compound	symmetry	system	method	density of states within about 0.4 eV of the Fermi energy [states/eV per atom]
Ti$_{2}$AlN	Cmcm, #63	-0.5% biaxial strain in the (10-10) plane, indexed on the ordered cell	DFT (PBEsol)	0.440